Simulation summary

D019 Fe3Ge / PBE / formation energy from the elements -0.1 eV atom⁻¹
tungsten molybdenum oxide (W2MoO9) (space group Cmmm) / PBE (remark: doubtful: it includes the strain energy of another functional's geometry) / formation energy from the elements -2.1 eV atom⁻¹
SnHfSe4 (space group Cmmm) / PBE / formation energy from the elements -0.7 eV atom⁻¹
Ti2Si3C3Sn2 (space group R3m) / LDA / formation energy from the elements 0.3 eV atom⁻¹